DFT results

HfAuNi4 (F-43m) / BLYP / electronic DOS in a window of about ±0.2 eV centered on the Fermi energy: 0.611 states/eV per atom
HfW2Sn (P2_1/m) / TM / volume: 18.4 Å³ per atom
Ba2HfO4 (I4/mmm), -1% (110) biaxial strain / HSE06@PBE / calculated direct gap Eg,dir: 5.187 eV
Fe3PtNi4 (C2/m) / r2SCAN / magnetic moment: 1.49 Bohr magnetons per atom
TaOF2 (P4/mmm) / MS0 / calculated band gap: 0.00 eV
LaCoGeN (P4/nmm) / MACE-MPA-0 (machine-learned potential) / volume: 15.9 Å³ per atom
ordered Cd0.75Zn0.25Se0.5Te0.5 (R3m) / PET-OMat-S (machine-learned potential) / bulk modulus: 40 GPa
S (P2_1/c) / HSE06+D3 / calculated band gap: 3.52 eV [experiment: S (orthorhombic, Fddd): band gap 2.6 eV]
In3GaNAs3 (R3m) / GFN1-xTB (tight binding) / volume: 23.8 Å³ per atom
Fe2NiB (I-4), +4.5% axial strain along [100] at fixed cross-section / r2SCAN / average nearest-neighbor distance ⟨dNN⟩: 2.156 Å / shortest bond length from Ni to its first coordination sphere: 2.127 Å / maximum first-shell bond length around nickel: 2.802 Å
WFe2Ni (P4/mmm) / PET-OMat-S (machine-learned potential) / arithmetic mean of the Voigt and Reuss shear moduli: 120.6 GPa / isotropic Young's modulus in the Voigt–Reuss–Hill (VRH) scheme: 300.1 GPa / C11: 304.8 GPa / C12: 149.4 GPa / C13: 150.3 GPa / C33: 255.6 GPa
Y3Co7Ru2 (R-3m) / r2SCAN / volume: 15.4 Å³ per atom
ordered Cd0.75Hg0.25Te (Fmm2), ε_[110] = +1.5%, uniaxial / GW (G0W0@r2SCAN) / calculated direct gap Eg,dir: 1.091 eV [experiment: Cd0.75Hg0.25Te (alloy, F-43m): optical gap 1.03 eV (film, electrodeposited, annealed at 300 C, optical absorption)]
SrAu2Ga2 (Fddd) / r2SCAN / ΔEf: -0.54 eV/atom
CoCuInSb (P2/m), ε_[010] = -0.8%, uniaxial / r2SCAN / volume: 17.5 Å³ per atom
ordered Mg0.5Zn0.5SnAs2 (Aem2) / r2SCAN / energy per atom referenced to the I-4 atomic arrangement: 24.11 meV/atom
Co2Pt2Ni3 (R-3m), ε_[1-100] = -2.4%, uniaxial / PBEsol / lattice constant a: 2.562 Å / c-axis length: 43.44 Å / density: 13.57 g/cm3 / average nearest-neighbor distance ⟨dNN⟩: 2.473 Å / shortest bond length from Pt to its first coordination sphere: 2.562 Å / maximum first-shell bond length around platinum: 2.642 Å
NaO2I (C2/c) / r2SCAN / volume: 16.5 Å³ per atom
Cu4MnSi2S7 (C2) / PBEsol+SOC / largest local magnetic moment (spin contribution): 4.178 Bohr magnetons / magnitude of the largest atomic orbital magnetic moment: 0.003 Bohr magnetons
β-MnO2 (P42/mnm), -0.75% biaxial strain in the (001) plane / HISS / calculated band gap: 2.63 eV [experiment: unstrained MnO2 (β, P42/mnm): band gap 0.26 eV]
TiAg2Al (P4/mmm) / HISS / magnetic moment: 0.35 Bohr magnetons per atom
SmCoSi (P4/nmm), P = 6 GPa / PBEsol / electronic DOS in a window of about ±0.2 eV centered on the Fermi energy: 2.932 states/eV per atom / spin polarization P close to the Fermi level: 76.76 % / largest local magnetic moment (spin contribution): 5.450 Bohr magnetons
Mg2AlO4 (I4/mmm) / optPBE-vdW / electronic DOS in a window of about ±0.2 eV centered on the Fermi energy: 0.606 states/eV per atom
LuCu2Al3 (P6/mmm) / PET-OMat-S (machine-learned potential) / C44: 73.90 GPa / Poisson's ratio νH in the Hill approximation: 0.222 / isotropic aggregate VP: 5.369 km/s / shear sound speed (polycrystalline): 3.211 km/s / Debye temperature (elastic): 416.7 K
GaAl3N2As2 (Cm), -1.5% biaxial strain in the (010) plane, other dimensions held / r2SCAN / average nearest-neighbor distance ⟨dNN⟩: 2.058 Å / shortest bond length from N to its first coordination sphere: 1.949 Å / maximum first-shell bond length around nitrogen: 2.024 Å
Pd6Ga (R-3) / MACE-MPA-0 (machine-learned potential) / minimum optical phonon frequency ω_min at the Γ point (imaginary modes negative): -34.89 cm^-1
Cs2TeCl4I2 (I4/m) / PBEsol / minimum optical phonon frequency ω_min at the Γ point (imaginary modes negative): 12.47 cm^-1 / orientationally averaged electronic relative permittivity εr,∞: 4.372 / zero-frequency electronic refractive index (directional average): 2.091
Y5N (R-3m), ε_[1-100] = -0.75%, uniaxial / r2SCAN / lattice constant a: 3.521 Å / c-axis length: 44.77 Å / density: 4.728 g/cm3 / average nearest-neighbor distance ⟨dNN⟩: 2.973 Å / shortest bond length from Y to its first coordination sphere: 2.425 Å / maximum first-shell bond length around yttrium: 3.782 Å
Au3Te6BrCl2 (P1) / PBEsol / ΔEf: -0.26 eV/atom
Sn2Si7C (R3m) / r2SCAN / electronic DOS in a window of about ±0.2 eV centered on the Fermi energy: 0.096 states/eV per atom
ordered La2GeS0.5Se0.5 (Cmmm) / HSE06 / electronic DOS in a window of about ±0.4 eV centered on the Fermi energy: 0.221 states/eV per atom
Ga6AlPSb6 (Imm2) / PBEsol / volume: 27.2 Å³ per atom